Computed values

## BaSiGe [I41md]
optB88-vdW results
remark: doubtful: it includes the strain energy of another functional's geometry
energy of mixing from BaGe2 and BaSi2 in the I41/amd structure: 14.85 meV/atom

## Ba4Si5Ge3 [C2]
DFT-PBE results
remark: doubtful: it includes the strain energy of another functional's geometry
energy of mixing from BaGe2 and BaSi2 in the I41/amd structure: 6.394 meV/atom